Computed values

Hg2AsBr in P3m1 | MACE-MPA-0 (machine-learned potential) | energy of formation: -0.18 eV/atom
HfO₆Pb₂Ti in #99 | DFT (PBEsol) | energy of formation: -2.54 eV/atom